ωB97M-V//r2SCAN+rVV10 predicts that the ligand transfer F* + Al(CH3)3 → CH3* + AlF(CH3)2, which hands CH3 to a top Al atom (originally bonded to 3 O and 3 F) on surface-fluorinated α-Al2O3(0001), 15.3 F nm⁻² (1.37 nm² slab cell) (remark: not checked against measurements; a surface atom is also pulled from its site; the product has a lower form) has a net reaction energy including product desorption, relative to the separated reactants of 2.04 eV and an energy to desorb the gaseous product of 1.80 eV.
rev-vdW-DF2//r2SCAN+rVV10 gives the reaction H2O(g) → OH* + H* (dissociative adsorption) at the two atoms of one dimer (bare Ge and bare Ge) on clean Si(001)-2×1 (2.36 nm² cell) (remark: not checked against measurements) a reaction energy relative to the separated reactants of -0.98 eV.
optB88-vdW//rev-vdW-DF2 gives the reaction CH3C* → CH2C* + H* on Mo(110) (remark: not checked against measurements) a reaction energy with each species adsorbed separately of -0.08 eV.
r2SCAN+rVV10//rev-vdW-DF2 predicts that ZnCl + H → Zn + HCl (all species adsorbed on Rh(111)) (remark: this method puts whole depositions too far uphill; the slab's lower magnetic state isn't used) has a reaction energy with each species adsorbed separately of 1.50 eV.
RPBE//rev-vdW-DF2 gives the reaction MoI2* + H* → MoI* + HI* on Mo/N-terminated β-Mo2N(001) (remark: this method puts whole depositions too far uphill; the program warned about an electronic state) a reaction energy with each species adsorbed separately of 2.23 eV.
HSE06-D3(BJ)//r2SCAN+rVV10 predicts that the reaction NH2* + H* → NH3(g) (recombinative desorption) at two neighbouring top atoms (Al-NH2 and Ga-H) on H-terminated GaN(0001) apart from the reaction site (H coverage of 3/4 monolayer, surface supercell of 1.05 nm²) (remark: not checked against measurements) has a ΔE to the non-interacting products (reaction energy) of 3.16 eV, a reaction energy to the adsorbed products, before desorption of 0.96 eV and a desorption energy of the volatile product of 2.20 eV.
r2SCAN+rVV10 gives the reaction N-H* + SiH4 → N-SiH3* + H2 on amorphous Si2N2O functionalized with NH2 at 1.7/nm², OH at 3.4/nm² and NH at 3.4/nm² (in-plane cell area 1.18 nm²) (remark: not checked against measurements; its edge-sharing tetrahedra may be unusually reactive; one patch of a glass that a learned potential made; the slab has a lower form) an adsorbed-product state energy with respect to the isolated reactants of -0.50 eV, an energy of the separated products relative to the separated reactants of -0.45 eV and a ΔE_des (gaseous product) of 0.05 eV.
r2SCAN+rVV10//rev-vdW-DF2 gives Ta((CH3)3CNH)(NH3)* → Ta(NH3)* + (CH3)3CNH* on the N-terminated ε-TaN(10-11) surface (remark: this method puts whole depositions too far uphill) a reaction energy with each species adsorbed separately of 0.10 eV.
optB88-vdW//rev-vdW-DF2 predicts that cyclo[CH2CH2CHCHCH2CHCHCH]* → cyclo[CH2CHCHCH2CHCHCHCH]* + H* on Cu(111) (remark: not checked against measurements) has a reaction energy with each species adsorbed separately of 0.45 eV.
RPBE//rev-vdW-DF2 predicts that the reaction MoH(Cp)* → Mo(Cp)* + H* on Si-terminated hexagonal MoSi2(10-11) (remark: this method puts whole depositions too far uphill) has a reaction energy with each species adsorbed separately of -0.03 eV.
r2SCAN+rVV10//rev-vdW-DF2 predicts that IrO(CH2CHCHCH2)* dissociation into IrO* and CH2CHCHCH2* on Ir(111) (remark: this method puts whole depositions too far uphill) has a reaction energy with each species adsorbed separately of -0.51 eV.
optB88-vdW//rev-vdW-DF2 predicts that *CH2CHCH → *CHCHCH + *H on the N/Ti-terminated TiN(100) facet (remark: not checked against measurements) has a reaction energy with each species adsorbed separately of 0.94 eV.